Calculated properties

Q: What does LDA give for TlCuAgInCl6 (R3)?
A: The enthalpy of formation is -0.93 eV atom⁻¹.

Task: estimate the HSE06 result for Zr4Ta3TiGe4 (I-42m).
Answer: enthalpy of formation -0.77 eV atom⁻¹

Task: estimate the LDA result for Al₄P₂AsSb (R3m, no. 160) (remark: doubtful: it includes the strain energy of another functional's geometry).
Answer: enthalpy of formation -0.41 eV atom⁻¹

Task: estimate the HSE06 result for Hg2B (P-3m1).
Answer: enthalpy of formation 0.42 eV atom⁻¹

Q: What does PET-OMAD-S (machine-learned potential) give for GaB3As3Bi (P3m1)?
A: The enthalpy of formation is 0.28 eV atom⁻¹.

Task: estimate the r²SCAN result for Ir7In (Fm-3m).
Answer: enthalpy of formation 0.02 eV atom⁻¹

Task: estimate the rev-vdW-DF2 result for stannite Ag₂ZnGeSe₄.
Answer: enthalpy of formation -0.26 eV atom⁻¹

Task: estimate the RPA@r2SCAN result for Ag2AsGaO4 (P-3m1).
Answer: enthalpy of formation -0.93 eV atom⁻¹

Q: What does r2SCAN+rVV10 give for Ga₂AlSb₃ (Pmm2, no. 25) (remark: doubtful: it includes the strain energy of another functional's geometry)?
A: The enthalpy of formation is -0.21 eV atom⁻¹.

Q: What does LDA give for NaSrZnBi (F4̄3m, no. 216)?
A: The enthalpy of formation is -0.41 eV atom⁻¹.

Task: estimate the PBEsol result for Hg₄SSe₂Te (P4/mmm, no. 123).
Answer: enthalpy of formation -0.07 eV atom⁻¹

As measured, SiC (phase not stated) has a formation enthalpy of -65.3 kJ/mol (298 K, marked uncertain).
Q: What does RPA@r2SCAN give for silicon carbide (P6₃/mmc, no. 194)?
A: The enthalpy of formation is 0.52 eV atom⁻¹.

Q: What does PET-MAD-S 1.6 (machine-learned potential) give for Ga₅N₄P (R3m, no. 160)?
A: The enthalpy of formation is -0.48 eV atom⁻¹.

Task: estimate the r²SCAN result for ScCu2Ga3 (P6/mmm).
Answer: enthalpy of formation -0.31 eV atom⁻¹

Task: estimate the r²SCAN result for PbCaS₂ (R3̄m, no. 166).
Answer: enthalpy of formation -1.56 eV atom⁻¹

Task: estimate the PET-OMAD-S (machine-learned potential) result for RbAgTe (P4/nmm, no. 129).
Answer: enthalpy of formation -0.57 eV atom⁻¹

Q: What does PBEsol give for Al4PAs3 (P-4m2)?
A: The enthalpy of formation is -0.46 eV atom⁻¹.

Q: What does r²SCAN give for RbNaSn₂Cl₆ (R3, no. 146)?
A: The enthalpy of formation is -1.55 eV atom⁻¹.

Task: estimate the MACE-MPA-0 (machine-learned potential) result for TaAsO5 (P4/nmm).
Answer: enthalpy of formation -2.19 eV atom⁻¹

Task: estimate the HSE06 result for Ga4P2AsSb (Pmm2).
Answer: enthalpy of formation -0.39 eV atom⁻¹

Q: What does r²SCAN give for W₆PbGe₂P₃ (Cmm2, no. 35)?
A: The enthalpy of formation is 0.14 eV atom⁻¹.

Task: estimate the OFR2 result for NbNi₂Ga (P4/mmm, no. 123).
Answer: enthalpy of formation -0.32 eV atom⁻¹

Task: estimate the PBEsol result for TiNbGaC (P6₃mc, no. 186).
Answer: enthalpy of formation -0.76 eV atom⁻¹

Q: What does PBEsol give for Nb₃AlC (Pm3̄m, no. 221)?
A: The enthalpy of formation is -0.23 eV atom⁻¹.

Task: estimate the r2SCAN-L result for Ti₂GeC (R3m, no. 160).
Answer: enthalpy of formation -0.82 eV atom⁻¹

Task: estimate the HSE06 result for V₂Nb₄C₃ (P3̄m1, no. 164).
Answer: enthalpy of formation -0.60 eV atom⁻¹

Task: estimate the r2SCAN+D3(BJ) result for Ga₃N₂P (I4̄m2, no. 119).
Answer: enthalpy of formation -0.43 eV atom⁻¹

Task: estimate the MS-PBEl result for Ru₂RhAl₃ (P4/mmm, no. 123).
Answer: enthalpy of formation -0.89 eV atom⁻¹

Q: What does RPA@r2SCAN give for CsCP (R3m, no. 160)?
A: The enthalpy of formation is 0.30 eV atom⁻¹.

Task: estimate the LDA result for CdBiSbF₈ (Cm, no. 8) (remark: doubtful: it includes the strain energy of another functional's geometry).
Answer: enthalpy of formation -2.47 eV atom⁻¹

Task: estimate the HSE06 result for Ta₅As₂P₃ (P6̄m2, no. 187).
Answer: enthalpy of formation -0.96 eV atom⁻¹

Task: estimate the SevenNet-l3i5 (machine-learned potential) result for Co₃RhSi₈ (P422, no. 89).
Answer: enthalpy of formation -0.36 eV atom⁻¹